When a vacuum-separated HfO2 (111) slab containing 10 cation planes and constructed from the non-centrosymmetric orthorhombic structure (space group Pca2_1) (polar along c, each face carrying 4 H2O per 45 Å² cell, with 1 H⁺ fewer on the positive face and 1 more on the negative face) is calculated with r²SCAN+rVV10 (remark: not checked against measurements), the bond length averaged over cation layer 7 counting inward from the face toward which the polarization points is 2.131 angstrom, the bond length averaged over cation layer 8 counting inward from the face toward which the polarization points is 2.131 angstrom, the bond length averaged over cation layer 9 counting inward from the face toward which the polarization points is 2.130 angstrom and the bond length averaged over cation layer 10 counting inward from the face toward which the polarization points is 2.131 angstrom.
When Ag single adatom on one-layer MoS2, 1.5% biaxial stretch is calculated with transition-state theory on PBEsol with r²SCAN+rVV10's prefactor (remark: the same calculation in r2SCAN+rVV10 missed its lab check on barriers), the jump rate per path along the easiest diffusion direction at 25 °C is 4.3e+10 s⁻¹.
When an ordered monolayer of the thiol C7H8S (R-SH → RS* + ½ H2, R = benzyl) on adsorbate-free Ta(110) surface is calculated with r²SCAN+rVV10 on rev-vdW-DF2 geometries (remark: this kind of calculation missed its lab check; at one density or more, a packing with broken molecules is lower, so the layer may not last; at one density or more, a ring has leant over, and binds through its carbons), the most favourable monolayer density in terms of energy per molecule (of 3.72, 4.35 and 5.21) is 3.72 molecules/nm².
We ran PBE0-D3(BJ)//ωB97X-D3(BJ) on the encounter complex of HfI4 and CH3C(O)OH in the gas-phase protolysis yielding Hf(CH3C(O)O)I3 and HI (spin multiplicity 1) (remark: not checked against measurements) and found that its H_rel (298 K, separated reactants as zero) is -80.9 kJ/mol.
We ran harmonic transition-state theory on RPBE//rev-vdW-DF2 on the dissociation of adsorbed CH3CH2OH to adsorbed CH3CH2O and H on Ru(0001) with 2.5 preadsorbed acetylacetonate ligands per nm² (1.59 nm² cell, acac: acetylacetonate) (remark: the barrier may be too high, as the path starts above the reactants' lowest state; any barrier to entering the layer is left out) and found that its decadic logarithm of the reactive sticking coefficient at 300 °C in the absence of blocking by the layer is -11.8.
When substitutional Ag on the Ge site (Ag_Ge) in rutile germania (charge -1, spin 1, about D2h symmetry, nucleus: Ge with 6 O at 1.82 to 1.93 Å, 2.91 Å from the atom with the most spin, mean of 2 alike) is calculated with DD-PBE0 on HSE06 geometries, the ⁷³Ge quadrupolar coupling constant is -29.9 MHz and the spin-up minus spin-down electron count in the atom's Voronoi cell is -0.002 electrons.
When a Ga atom (with a share of the trapped electrons; neighbours O at 1.91, 1.92 and 1.95 Å; nearest metal In at 2.67 Å; 1.71 Å from the defect) at an O vacancy with one H 3.5 Å away (charge -1; as H on metal; the missing O was bonded to 1 In and 2 Ga; the metals nearest to the vacant site are In at 1.5 Å, Ga at 1.7 Å, In at 2.6 Å, Ga at 2.9 Å and Ga at 3.2 Å) in amorphous indium gallium zinc oxide with an atomic ratio of In:Ga:Zn = 1:2:1 is calculated with DFT (r2SCAN) (remark: such values missed their lab check; a learned potential made the glass; metals trap two of the electrons, and in HSE06 such forms are almost never as stable as charge +1; the sign means little, as η is near 1), the nuclear quadrupole coupling constant C_Q of ⁷¹Ga is 26.1 MHz and the quadrupole asymmetry parameter η is 0.82.
We ran hybrid DFT (HSE06) on V_O with 2 added F near the a-Al2O3/a-SiO2 interface (1.7 Å from interface 1 on the amorphous SiO2 side) (remark: one site in one model; includes a wider rearrangement of the stack; not checked against measurements) and found that its binding energy relative to 2 separated F interstitials 4.7 Å deep in amorphous SiO2 (positive for binding), with the Fermi level at the a-Al2O3 midgap is 6.28 eV and its EB (bound if positive) relative to 2 separate interstitial F atoms at 4.7 Å in a-SiO2, for EF = E_CBM(a-Al2O3) is 0.85 eV.
We ran rev-vdW-DF2 on the band of the antisymmetric Mo-O stretch of O bonded to Mo (mixed with the Si-O stretch of O bonded to Mo and Si; one mode per cell) at the reacting site after the step O-H* + MoO2Cl2 → O-MoO2Cl* + HCl on (0001)-oriented SiC (4H polytype) with one OH bonded to each uppermost silicon atom (simulation cell of 1.0 nm²) (remark: not checked against measurements; an idealized termination; the product may have lower forms) and found that its IR band intensity per simulation cell (electric field along the surface normal) is 96 km/mol.
We ran DFT (PBEsol) on substitutional Ag on the Au site at the 1/2⟨110⟩ 60° dislocation in Au (gold) (No. 225) (b = 1/2⟨110⟩, line direction ⟨110⟩, slip plane (111), defect spacing of 8.7 Å along the line) and found that its Ag nearest-neighbour distance in bulk is 2.88 angstrom and its Löwdin charge of Ag in the bulk is 0.30 e.
When a B–Cu defect pair (B_Si–Cu_i) in quartz (silica) (No. 154) (total magnetic moment 0 μB for q = 0 and 1 μB for q = -1) is calculated with hybrid DFT (HSE06) (remark: one charge is never the lowest (negative U); from an extrapolated curve; such values missed their lab check), the relaxation energy in charge state -1, from the equilibrium geometry of charge state 0 is 2.10 eV and the Huang–Rhys factor in charge state -1, starting from the geometry of charge state 0 is 58.
When the reaction Ni(CH2CHCH2)(Cp)* → Ni(Cp)* + CH2CHCH2* on Ni/Si-terminated NiSi(010) (axes b < a < c) is calculated with harmonic transition-state theory on rev-vdW-DF2 (remark: this method missed its lab check on barriers), the log₁₀ of the forward rate constant kf (s⁻¹) at 200 °C is 12.4, the log₁₀ of the forward rate constant kf (s⁻¹) at 300 °C is 12.5, the log₁₀ of the forward rate constant kf (s⁻¹) at 400 °C is 12.5, the log10 of the reverse reaction rate per site in s⁻¹ at unit coverages and 300 °C is -0.3 and the reactive sticking coefficient at 300 °C (log10) is 0.0.
When an In atom (bonded to 5 O; 2.87 Å from the defect) at an O vacancy holding two H (charge 0; as two H on metals; the missing O was bonded to 2 In, 1 Ga and 1 Zn; nearest metals Zn at 2.1 Å, Ga at 2.1 Å, In at 2.2 Å, In at 2.3 Å and In at 3.4 Å) in amorphous indium gallium zinc oxide with an atomic ratio of In:Ga:Zn = 5:1:3 is calculated with HSE06 on r²SCAN geometries (remark: such values missed their lab check, which had only other elements; a learned potential made the glass; the sign means little, as η is near 1), the ¹¹⁵In quadrupolar coupling constant C_Q is -235 MHz.
We ran transition-state theory on RPBE with PBEsol's prefactor on a single Zn adatom on Pd(111) (remark: the same calculation in r2SCAN+rVV10 missed its lab check on barriers; the slab's magnetism may be an artefact) and found that its jump rate per path along the easiest diffusion direction at 25 °C is 3.4e+10 s⁻¹ and its jump rate per path along the easiest diffusion direction at 100 °C is 8e+10 s⁻¹.
When the saddle point for the gas-phase ZrF4 + BCl3 → ZrClF3 + BCl2F ligand-exchange reaction (singlet pathway, elementary step 2 of 2) is calculated with ωB97X-D3(BJ), the B–F distance (bond formed in the reaction) is 1.43 angstrom and the B–F Mayer BO (bond made in the reaction) is 0.84.
When the reactant complex of the gas-phase ligand exchange Sc(MeCp)3 + Al(CH3)3 → Sc(MeCp)2(CH3) + Al(MeCp)(CH3)2 (spin multiplicity 1) is calculated with ωB97X-D3(BJ), the entropy relative to the separated reactants at 298 K and 1 bar is -179.0 J/(mol K) and the Σq_Hirshfeld (atoms of reactant 1) is 0.33 e.
We ran rev-vdW-DF2 on an ordered monolayer of the thiol C11H24OS (R-SH → RS* + H*, R = 11-hydroxyundecyl, H* on a surface anion) on clean (10-10) facet of GaN (4.06 molecules/nm², 2 per cell) (remark: this kind of calculation missed its lab check; such changes were mostly too negative) and found that its work function change upon coating (vacuum level shift, no band bending) is -0.99 eV.
When the reaction Ru(tmm)(CO)3(g) + Al(C2H5)3(g) → RuAl(s) + 5/2 CH3CCH(g) + 5/4 C2H4(g) + 3 CO(g) + 3 H2(g) (tmm: trimethylenemethane) is calculated with r²SCAN+rVV10//rev-vdW-DF2 (remark: this method missed its lab check, putting depositions too far uphill), the electronic energy of reaction is 7.93 eV, the thermodynamic driving force as ΔG of reaction at 200 °C, each gas at 1 bar is 1.82 eV, the thermodynamic driving force as ΔG of reaction at 300 °C, each gas at 1 bar is 0.74 eV and the thermodynamic driving force as ΔG of reaction at 400 °C, each gas at 1 bar is -0.33 eV.
We ran rev-vdW-DF2 on r²SCAN+rVV10 geometries on the reaction Si-H + H2 → Si-H + H2 of one molecule with one Si-H bond in a-SiCN:H with 21 at.% H (modeled as Si46N32C26H28) (at one 1.49 Å Si–H bond selected for a low transition-state energy, attacked Si coordinated by 1 H, 1 N and 2 C, leaving H by 1 Si) (remark: the same calculation in r2SCAN+rVV10 missed its lab check on reaction energies; the glass is a bond-switching model; this glass's gap and easiest reactions may be those of defects; an exchange, so it measures only a rearrangement of the glass) and found that its overall reaction energy from the separated molecule and glass to the reacted glass and gaseous by-product (negative if exothermic) is 0.00 eV.
When the reaction Ti(N(CH3)2)2Cl2* → Ti(N(CH3)2)Cl2* + N(CH3)2* on Si-terminated C54-TiSi2(111) precovered with 5.1 I per nm² (1.36 nm² cell) is calculated with harmonic transition-state theory on optB88-vdW//rev-vdW-DF2 (remark: the same calculation in rev-vdW-DF2 missed its lab check on clean surfaces' barriers; the surface itself rearranges; any barrier to entering the layer is left out; only an estimate, as no saddle converged; may be too fast, as any rise to the separated fragments isn't counted), the decadic logarithm of the reactive sticking coefficient at 300 °C in the absence of blocking by the layer is -7.9.
When substitutional Ru on the Zn site (Ru_Zn) in zincite (zinc oxide) (total magnetic moment 1 μB for q = +3 and 0 μB for q = +2) is calculated with r²SCAN + one-dimensional multiphonon theory with HSE06 coupling (remark: one charge would lose its carrier to a band; from an extrapolated curve; other routes probably dominate; such values missed their lab check badly, and real capture can be far faster), the electron trapping cross-section at 300 K, direct multiphonon mechanism, trap charge +3 before capture is 4.9e-18 cm².
We ran r²SCAN+rVV10 on rescaled r²SCAN geometries on Br in an interstitial position (Br_i) in MoN (molybdenum mononitride) (No. 62) (kick-out configuration with Br on the N site, in equilibrium with 1 bar Br2, provided no compound precipitates) (remark: not checked against measurements; the defect's cell may have distorted, which slightly raises its energy; the small cell strains the interstitial, raising its energy) and found that its log10 of the bromine solubility (atoms per host atom) at 100 °C is -112.2, its log10 of the bromine solubility (atoms per host atom) at 400 °C is -64.5 and its log10 of the bromine solubility (atoms per host atom) at 800 °C is -42.3.
We ran optB88-vdW//rev-vdW-DF2 on the reaction TaBr5* + H* → TaBr4* + HBr* on Si-terminated TaSi2(10-12) precovered with 13.8 H per nm² (1.53 nm² cell) (remark: the same calculation in rev-vdW-DF2 missed its lab check on clean surfaces' barriers; it may split as it lands; the surface itself rearranges; the barrier may be too high, as the path starts above the reactants' lowest state; the layer rearranges into a higher form than its reference, and a lower one may exist) and found that its activation energy relative to the separately adsorbed reactants is 1.55 eV.
When Y migration by the vacancy mechanism in OsAl (Pm-3m) (on Al's site, paired with a vacancy of Al) is calculated with DFT (r2SCAN), the Bader charge on Y at the saddle point is 1.50 e, the local magnetic moment on Y in the transition state is 0 Bohr magnetons, the relaxation volume at the saddle point is 14.4 Å3, the minimum Y-Os distance at the transition state is 2.72 angstrom and the minimum Y-Al distance at the transition state is 3.00 angstrom.